DFT results

Q: What does r2SCAN meta-GGA give for the (101) surface of CaRhIr in Imma?
A: The surface energy γ is 1.73 J/m².

Q: What does r2SCAN meta-GGA give for orthorhombic CuGaWMo2O8 in Cmc2_1?
A: The incompressibility is 212 GPa.

Q: What does r2SCAN+DMFT at 600 K, paramagnetic, with an assumed rate for phonons give for rhombohedral Ba2Sr2NiCrOs2O12 in R-3m (double counting: following, bands: r2scan, kelvin: 600) (remark: with mostly assumed scattering)?
A: The electrical resistivity at 600 K from dynamical mean-field theory is 191 micro-ohm cm and the Seebeck coefficient S at T = 600 K from dynamical mean-field theory is -13 μV K⁻¹.

Q: What does r2SCAN meta-GGA give for tetragonal W2Tc3Al in P4/mmm?
A: The formation enthalpy is -0.27 eV/atom.

Task: estimate the r2SCAN meta-GGA result for Sc3Ru4In in Im-3m (remark: the magnetic order is undecided).
Answer: maximum local magnetic moment 0.24 μ_B, magnetization 0.07 T, abs((N_↑ − N_↓)/(N_↑ + N_↓)) at EF 32 % and magnetic energy difference ΔE = E_other − EFM (lowest-energy other order) 1 meV per magnetic atom

Q: What does GGA-PBEsol give for tetragonal Ta5AlSb2 in I4/mcm?
A: The incompressibility is 191 GPa.

Task: estimate the PBEsol, with the gap widened to HSE06's result for orthorhombic Bi2O2S in Pnnm.
Answer: electronic part of the relative permittivity after widening the bandgap to that of HSE06 9.1 and static relative permittivity εr with the bandgap opened to match HSE06 153.0

Task: estimate the HSE06 hybrid DFT result for trigonal Au3BS3 in P-3m1.
Answer: computed band gap 1.53 eV

Q: What does r2SCAN meta-GGA give for pyrochlore Bi2Ru2O7?
A: The computed band gap is 0.00 eV.

Q: What does r2SCAN meta-GGA give for the (110) surface of TlSr2LaO4 in P4/mmm (remark: perhaps lowered by a distortion)?
A: The surface energy γ is 0.24 J/m².

Task: estimate the r2SCAN meta-GGA result for tetragonal BaOs2P2 in I4/mmm.
Answer: formation enthalpy -0.81 eV/atom

Q: What does r2SCAN meta-GGA give for tetragonal KNbO2F in P4/mmm?
A: The intraband plasma frequency for a-axis polarisation is 4.46 eV, the ħω_p,b is 4.46 eV and the ωp,c is 0.13 eV.